Computed values

* NiPdCoFe (R3m): PBE cell volume per atom 12.5 A^3/atom
* VWSeSTe2 (P3m1), (2,2) superlattice: PBE+D3(BJ) D(E) averaged from about 0.4 eV below to about 0.4 eV above EF 0.362 states/eV per atom, spin polarization near EF -25.07 %, maximum atom-resolved spin moment 0.742 μ_B